GGA-PBEsol gives hexagonal Ir₅Y (P6/mmm, no. 191) a ρ_calc of 17.11 g/cc, a ⟨d_NN⟩ of 2.686 Å, a unit-cell parameter a of 5.228 Å, a lattice constant c of 4.304 Å and an average distance from Ir to its 6 nearest neighbors of 2.623 Å.